reaction SI(g) + e⁻ → S⁺(g) + I⁻(g) + e⁻ / CCSD(T)//ωB97X-D3(BJ) (remark: not checked against measurements) / thermochemical reaction threshold ΔE(0 K) 9.41 eV
the gas-phase ion-pair formation e⁻ + Mo(EtCp)(CO) → Mo(EtCp)⁻ + CO⁺ + e⁻ / ωB97M-V//ωB97X-D3(BJ) (remark: not checked against measurements) / thermochemical reaction threshold ΔE(0 K) 15.41 eV